HfNb₂Sn [P2₁/m], (010) slab, thickness t = 3.6 Å
functional: SCAN+rVV10
average DOS within approximately ±0.2 eV of the Fermi level: 0.986 states/eV per atom

CaCu₂Al [R3̄m], (101̄0) slab, thickness t = 12.1 Å
functional: PBEsol
E_vac − EF: 3.66 eV

YSc₄AlN₆ [P3m1], neutral missing Y atom, simulation box of 48 atoms
functional: LDA
remark: doubtful: the moment doesn't fit the electron count, so bands are partly filled on this k-mesh
total magnetic moment per cell: 0.860 Bohr magnetons
largest single-site spin moment (m_max): 0.089 Bohr magnetons

ordered inverse spinel magnesium orthotitanate, As at the Mg position (6-fold site), 1 out of 8
functional: HSE06
ΔE_sub: 6.13 eV

Rb₆Ag₃Cr₃Se₂Cl₁₆ [P1], middle dopant–dopant configuration
functional: PBEsol+DMFT
max. long-lived d moment (PM state): 3.196 Bohr magnetons
largest equal-time local magnetic moment of any d shell: 3.380 Bohr magnetons

Na₂LiScCl₆ [R3], Sr at the Na position (site 2 of 2), 1 out of 6
functional: SevenNet-l3i5 (machine-learned potential)
ΔE_sub: -1.63 eV

Ca₂Pd₃Bi [R3̄m]
functional: HSE06
average DOS within approximately ±0.4 eV of the Fermi level: 0.379 states/eV per atom

Ga₄BNP₄ [Cm], (010) slab, thickness t = 5.4 Å
functional: HSE03
CBM depth below vacuum: 4.82 eV

MgHg2Zn5S8 [P3m1], Sb substituting for Zn (site 4 of 5), 1 in 15
functional: r²SCAN+rVV10
ΔE_sub: 3.36 eV

SnSi₄C [P3m1], O at the C position, 1 out of 4
functional: HSE06
calculated maximum bandgap in the neighbourhood of the Fermi energy: 0.403 eV
calculated energy gap between occupied and unoccupied states: 0.403 eV

IrAl₃ [Pnma], Ge at the Al position (site 1 of 2), 1 out of 24
functional: HSE06
average DOS within approximately ±0.4 eV of the Fermi level: 0.199 states/eV per atom

PdNi₂Se₂ [C2/m], neutral missing Ni atom, simulation box of 40 atoms
functional: PBEsol
average DOS within approximately ±0.4 eV of the Fermi level: 0.757 states/eV per atom

K₂VBr₆ [C2/m], (110) slab, thickness t = 11.7 Å
functional: HISS
largest single-site spin moment (m_max): 1.083 Bohr magnetons

wurtzite GaAs [P63mc]
functional: r²SCAN
K0: 72 GPa
observed: GaAs (F-43m): bulk modulus 75.5 GPa (300 K, adiabatic)

ZnGeN₂ (zinc germanium nitride) [R3m], (112̄0) slab, thickness t = 8.0 Å
functional: r²SCAN
mean nearest-neighbour (NN) spacing: 1.846 Å
film thickness measured between the outermost atomic centers: 6.914 Å
minimum atomic pair distance r_min: 1.738 Å

Ca5Zn4Ge [P4/mmm], (110) surface, 10.1 Å film
functional: HSEsol
calculated electronic band gap: 0.00 eV

VPd₅Au₂ [I4/mmm], (100) slab, thickness t = 9.8 Å
functional: r²SCAN
magnetic moment: 0.17 Bohr magnetons per atom

Ag₂PdSn [P6̄m2], (112̄0) slab, thickness t = 9.0 Å
functional: r²SCAN
mean nearest-neighbour (NN) spacing: 2.766 Å
film thickness measured between the outermost atomic centers: 9.402 Å
minimum atomic pair distance r_min: 2.596 Å

MgScInS₄ [Imma], Sb at the S position (next to 1 In, 2 Mg and 1 Sc), 1 out of 16
functional: PET-OMat-S (machine-learned potential)
ΔE_sub: 3.18 eV

Ba₂ScO₄ [I4/mmm], (100) slab, thickness t = 4.1 Å
functional: r²SCAN
γ_surf: 0.76 J/m²

ordered Cs₀.₆Li₀.₄Br [Cm], Se at the Br position (3-fold site), 1 out of 15
functional: MACE-MPA-0 (machine-learned potential)
ΔE_sub: 2.25 eV

MgZn₃Sn₂O₈ [Imm2], neutral missing O atom (next to 1 Sn and 3 Zn), pure-element reservoirs, 28-atom supercell
functional: MACE-MPA-0 (machine-learned potential)
E_form: 4.27 eV

Ta₂NbAsP₂ [Amm2], (010) slab, thickness t = 10.0 Å
functional: r²SCAN
mean nearest-neighbour (NN) spacing: 2.506 Å
film thickness measured between the outermost atomic centers: 8.863 Å
minimum atomic pair distance r_min: 2.441 Å

Nb₄Mo₃Cr [P4/mmm], (110) slab, thickness t = 11.2 Å
functional: MACE-MPA-0 (machine-learned potential)
γ_surf: 2.44 J/m²